Simulation summary

crystal, symmetry, case, method, remark, ²⁷Al Fermi contact coupling A_iso [MHz], b(²⁷Al) = (A∥ − A_iso)/2 [MHz]
alpha-Al2O3, R-3c, "C on O's site next to Ga on Al's site, charge -1, spin 1/2, about C1 symmetry, nucleus: Al with 5 O at 1.85 to 2.10 Å and 1 C at 1.98 Å, 1.98 Å from the atom with the most spin", DD-PBE0 on HSE06 geometries, the isotropic part lacks core polarization, 45.0, 5.94
AlN, -, "(Hf_Al–V_N) defect complex, charge +1, spin 1/2, about Cs symmetry, nucleus: Al with 3 N at 1.88 to 1.91 Å, 3.01 Å from the atom with the most spin, mean of 2 alike", HSE06, the isotropic part lacks core polarization, 143, 13.6